First-principles data

1. tetragonal yttrium oxytelluride (Y<sub>2</sub>O<sub>2</sub>Te) (I4/mmm), +2% biaxial strain parallel to (110): optB88-vdW m<sub>h</sub>* (harmonic average over directions) 0.448 mₑ, energy difference ΔE with respect to the unstrained lattice 7.642 meV atom⁻¹, average in-plane stress (tensile positive) 3.150 GPa
2. 2H-molybdenum ditelluride, +1.5% biaxial strain parallel to (11-20), zero out-of-plane strain: LDA m<sub>h</sub>* (harmonic average over directions) 1.524 mₑ, energy difference ΔE with respect to the unstrained lattice 3.366 meV atom⁻¹, average in-plane stress (tensile positive) 1.466 GPa
3. triclinic C<sub>10</sub>H<sub>11</sub>NTe (P-1), external pressure of 4 GPa: rVV10 (remark: doubtful) m<sub>h</sub>* (harmonic average over directions) 1.610 mₑ
4. triclinic C<sub>4</sub>H<sub>10</sub>N<sub>4</sub>Te<sub>2</sub> (P-1), external pressure of 4 GPa: vdW-DF2 m<sub>h</sub>* (harmonic average over directions) 1.272 mₑ
5. tetragonal AlInCaSe<sub>4</sub> (I-4), -1% biaxial strain parallel to (100): r²SCAN m<sub>h</sub>* (harmonic average over directions) 1.176 mₑ, energy difference ΔE with respect to the unstrained lattice 0.822 meV atom⁻¹, average in-plane stress (tensile positive) -0.417 GPa
6. tetragonal CdPb<sub>4</sub>S<sub>3</sub>Se<sub>2</sub> (I4mm): mTASK m<sub>h</sub>* (harmonic average over directions) 0.271 mₑ
7. trigonal Pt<sub>2</sub>SrBaO<sub>6</sub> (P3m1): mBEEF m<sub>h</sub>* (harmonic average over directions) 2.402 mₑ
8. orthorhombic carbon dioxide (CO<sub>2</sub>) (Pbcn), external pressure of 3 GPa: LDA m<sub>h</sub>* (harmonic average over directions) 2.111 mₑ
9. BaLiBi (P63/mmc), +1.8% shear strain between [0001] and [1-100]: r²SCAN m<sub>h</sub>* (harmonic average over directions) 0.205 mₑ, energy difference ΔE with respect to the unstrained lattice 0.832 meV atom⁻¹, stress in shear 0.440 GPa
10. rhombohedral CuRbF<sub>6</sub> (R-3): PBEsol+D3(BJ) (remark: doubtful) m<sub>h</sub>* (harmonic average over directions) 8.359 mₑ
11. tetragonal Zn<sub>2</sub>AgKF<sub>6</sub> (P4/mmm): HSE06 (remark: doubtful) m<sub>h</sub>* (harmonic average over directions) 1.177 mₑ
12. triclinic C<sub>6</sub>H<sub>6</sub>In<sub>2</sub>F<sub>2</sub>O<sub>4</sub> (P-1), external pressure of 2 GPa: r2SCAN+D3(BJ) (remark: doubtful) m<sub>h</sub>* (harmonic average over directions) 1.260 mₑ
13. Sr6AsP2At3 (C2/m), +2% uniaxial strain along [100]: r²SCAN (remark: doubtful) m<sub>h</sub>* (harmonic average over directions) 0.809 mₑ
14. monoclinic C<sub>3</sub>H<sub>3</sub>FN<sub>2</sub>O<sub>3</sub> (P2<sub>1</sub>/m): rVV10 (remark: doubtful) m<sub>h</sub>* (harmonic average over directions) 5.447 mₑ
15. trigonal CsScSe<sub>2</sub>O<sub>8</sub> (P-3m1): MS2 (remark: doubtful) m<sub>h</sub>* (harmonic average over directions) 3.504 mₑ
16. Zr3GeO8 (I-42m), at 1.5 GPa: TASK m<sub>h</sub>* (harmonic average over directions) 1.938 mₑ
17. C6H12N2PdS4 (P-1), at 1.5 GPa: rVV10 m<sub>h</sub>* (harmonic average over directions) 2.268 mₑ
18. Cu2HgSiSeS2Te (Cm), +3% uniaxial strain along [001], other dimensions held: HSE06 (remark: doubtful) m<sub>h</sub>* (harmonic average over directions) 0.728 mₑ
19. monoclinic TiPbAs<sub>2</sub>O<sub>8</sub> (C2/m), +4.5% biaxial strain parallel to (010), zero out-of-plane strain: PBEsol (remark: doubtful) m<sub>h</sub>* (harmonic average over directions) 2.399 mₑ
20. rhombohedral HfPbLa<sub>2</sub>O<sub>6</sub> (R3): r²SCAN (remark: doubtful) m<sub>h</sub>* (harmonic average over directions) 2.619 mₑ
21. Cs2Rb2HgSb2 (R-3m): PBEsol m<sub>h</sub>* (harmonic average over directions) 1.084 mₑ, isotropic shear modulus μ (Hill approximation) 4.56 GPa, E<sub>VRH</sub> 12.10 GPa, C11 18.50 GPa, C12 7.02 GPa
22. thortveitite-type zinc pyrovanadate, sheared by +3.6% between the [010] and [100] axes: GLLB-SC m<sub>h</sub>* (harmonic average over directions) 2.271 mₑ
23. 2H-barium nickelate (P6<sub>3</sub>/mmc), -2% biaxial strain parallel to (0001): PBEsol m<sub>h</sub>* (harmonic average over directions) 1.754 mₑ, average in-plane stress (tensile positive) -4.987 GPa
24. monoclinic Ag<sub>2</sub>La<sub>2</sub>CaSrSe<sub>6</sub> (Pm): PBEsol m<sub>h</sub>* (harmonic average over directions) 0.596 mₑ